Calculated properties

At the B3LYP-D4/C-PCM level, the SiF3-N(SiH3)2 Si3N4 model cluster at the second transition state of its Si-N bond hydrolysis in pure water (no further explicit waters, etchant at 1 mol/L, associative path; at this point: H transfer) shows a d(Si–N) for the bond to the leaving group of 1.895 Å and a modulus of the imaginary frequency ωi of 1388 cm-1.
At the B3LYP-D4/C-PCM level, the sixth intermediate in the aqueous cleavage of the Si-N bond of SiF2-NH in the ring SiF2NH(SiH2NH)3 (a cluster model of silicon nitride) by water (helped by H3PO4) (3 further explicit waters, etchant at 1 mol/L, associative path; at this point: adduct) shows a d(Si–N) for the bond to the leaving group of 1.921 Å.
At the B3LYP-D4/C-PCM level, the intermediate in the aqueous cleavage of the Si-N bond of Si(NHSiH3)2(NH2)-NH2 (a cluster model of silicon nitride) by H3PO4 with H3O⁺ (3 further explicit waters, etchant at 1 mol/L, its parts already together, associative path; at this point: adduct) shows a d(Si–N) for the bond to the leaving group of 2.008 Å, a new Si–O bond length of 1.781 Å and an angle between the newly formed bond and the leaving-group bond of 176 deg.
At the B3LYP-D4/C-PCM level, the third intermediate in the aqueous cleavage of the Si-N bond of Si(NHSiH3)F2-NHSiH3 (a cluster model of silicon nitride) by two HF (3 further explicit waters, etchant at 1 mol/L, its parts already together, associative path; at this point: adduct) shows a d(Si–N) for the bond to the leaving group of 1.821 Å.
According to B3LYP-D4/C-PCM, INT3 of Si-N bond cleavage in the Si₃N₄ cluster model Si(NHSiH3)2(NH2)-NHSiH3 by HF in aqueous solution (3 further explicit waters, etchant at 1 mol/L, associative path; at this point: adduct) has a d(Si–N) for the bond to the leaving group of 1.755 Å, a new Si–F bond length of 1.729 Å and an angle between the newly formed bond and the leaving-group bond of 91 deg.
According to B3LYP-D4/C-PCM, the second intermediate of Si–N bond scission in SiF3–N(SiH3)2 (silicon nitride cluster model) by F⁻ in aqueous solution (6 further explicit waters, etchant at 1 mol/L, associative path; at this point: adduct) has a d(Si–N) for the bond to the leaving group of 1.814 Å, a new Si–O bond length of 1.911 Å and an angle between the newly formed bond and the leaving-group bond of 90 deg.
At the B3LYP-D4/C-PCM level, the second intermediate in the aqueous cleavage of the Si-N bond of Si(NH2)(OH)2-NH2 (a cluster model of silicon nitride) by HO2⁻ (keeping its O-O bond) (3 further explicit waters, etchant at 1 mol/L, associative path; at this point: adduct) shows a d(Si–N) for the bond to the leaving group of 2.033 Å.
At the B3LYP-D4/C-PCM level, the first intermediate in the aqueous cleavage of the Si-N bond of Si(NH2)2(OH)-NH2 (a cluster model of silicon nitride) by H3PO4 with H3O⁺ (3 further explicit waters, etchant at 1 mol/L, its parts already together, associative path; at this point: adduct) shows a d(Si–N) for the bond to the leaving group of 1.949 Å.
At the B3LYP-D4/C-PCM level, the second intermediate in the aqueous cleavage of the Si-N bond of Si(SiH3)2(NH2)-NHSiH3 (a cluster model of silicon-rich nitride) by F⁻ (3 further explicit waters, etchant at 1 mol/L, associative path; at this point: adduct) shows a d(Si–N) for the bond to the leaving group of 2.098 Å, a new Si–F bond length of 1.760 Å and an angle between the newly formed bond and the leaving-group bond of 179 deg.
At the B3LYP-D4/C-PCM level, the first transition state in aqueous cleavage of the Si-N bond of Si(NH2)(OH)2-NH2 (cluster model of silicon nitride) by HF with HCl (3 further explicit waters, etchant at 1 mol/L, its parts already together, associative path; at this point: Si-F forms and H transfer) shows a d(Si–N) for the bond to the leaving group of 1.864 Å, a modulus of the imaginary frequency ωi of 216 cm-1, a length of the forming Si–F bond of 2.249 Å and a ∠(incoming group···central atom–leaving group) of 176 deg.
According to B3LYP-D4/C-PCM, the fourth intermediate in the aqueous cleavage of the Si-N bond of Si(NH2)F2-N(SiH3)2 (a cluster model of silicon nitride) by HF2⁻ with NH4⁺ (3 further explicit waters, etchant at 1 mol/L, its parts already together, associative path; at this point: adduct) has a d(Si–N) for the bond to the leaving group of 1.988 Å.
At the B3LYP-D4/C-PCM level, the third stable intermediate on the aqueous HF2⁻ pathway for Si-N bond breaking in SiF3-N(CH3)2 as a cluster model of SiCN (3 further explicit waters, etchant at 1 mol/L, associative path; at this point: adduct) shows a d(Si–N) for the bond to the leaving group of 1.999 Å.
According to B3LYP-D4/C-PCM, the first intermediate in the aqueous acid hydrolysis of the Si-N bond of Si(NHSiH3)(OH)2-NHSiH3 (a cluster model of silicon nitride) with H3O⁺ (3 further explicit waters, etchant at 1 mol/L, associative path; at this point: adduct) has a d(Si–N) for the bond to the leaving group of 1.960 Å.
According to B3LYP-D4/C-PCM, the second transition state in the aqueous cleavage of the Si-N bond of Si(OPO(OH)2)(OH)2-NHSiH3 (a cluster model of nitride in phosphoric acid) by HF with H3PO4 (3 further explicit waters, etchant at 1 mol/L, its parts already together, associative path; at this point: Si-F forms and H transfer) has a d(Si–N) for the bond to the leaving group of 1.935 Å, a modulus of the imaginary frequency ωi of 74 cm-1, a length of the forming Si–F bond of 2.544 Å and a ∠(incoming group···central atom–leaving group) of 76 deg.